Calculated properties

DFT (r2SCAN) predicts that Al substituting for Si (12-fold site) in Ti10Si7 [P-31m] (1 in 14) has a density of states within about 0.4 eV of the Fermi level of 0.712 states/eV per atom.